According to r2SCAN+rVV10, a Pt atom (bonded to 6 C) of gaseous (1,5-cyclooctadiene)dimethylplatinum (PtMe2(cod)) (gas phase, single molecule) has a shortest Pt–C bond length of 2.06 Å and a distance from Pt to its farthest bonded C neighbor of 2.23 Å.